Ba2Al2O5 [C2/m]
functional: r2SCAN+D3(BJ)
ΔE_f: -3.16 eV/atom

NiSnO3 [R-3]
functional: hybrid DFT (HSE06)
calculated energy gap: 3.37 eV

Sr6SnGeNF [F-43m], on the lattice of Sr6SnPbNF
functional: r2SCAN0
calculated energy gap: 1.19 eV

orthorhombic SrLi2SiTe4 [I222]
functional: DFT (r2SCAN)
electron effective mass m*: 0.34 m0

cristobalite-type PNO [I2_12_12_1], -1% biaxial strain in the (010) plane
functional: hybrid DFT (HSE06)
calculated direct gap E_g,dir: 7.218 eV
elastic strain energy: 1.862 meV/atom
average in-plane stress (tensile positive): -1.981 GPa

triclinic H2InBr5 [P1]
functional: DD-r2SCANH
calculated direct gap E_g,dir: 5.491 eV

trigonal LiRhTe2 [P-3m1]
functional: DFT (r2SCAN)
ΔE_f: -0.71 eV/atom

tetragonal CaCd3Al [I4mm], at 2 GPa
functional: DFT (PBEsol)
volume per atom: 22.5 Å3/atom

V2MoS5Te [P3m1]
functional: N12
remark: doubtful: it includes the strain energy of another functional's geometry
ΔE_f: -0.70 eV/atom

tetragonal ordered Sr0.5Ca0.5O [I4_1/amd]
functional: MS2
remark: doubtful: it includes the strain energy of another functional's geometry
ΔE_f: -2.95 eV/atom

tetragonal Sr4Cu2N [I4/mmm]
functional: PET-OMat-S (machine-learned potential)
c44: 12.86 GPa
Poisson's ratio from the Hill-averaged bulk and shear moduli: 0.285
longitudinal sound velocity v_l (polycrystalline): 3.628 km s⁻¹
v_t (polycrystal): 1.990 km s⁻¹
Θ_D (elastic): 213.2 K

monoclinic La3YIn4S12 [Pm]
functional: DFT (r2SCAN)
volume per atom: 23.2 Å3/atom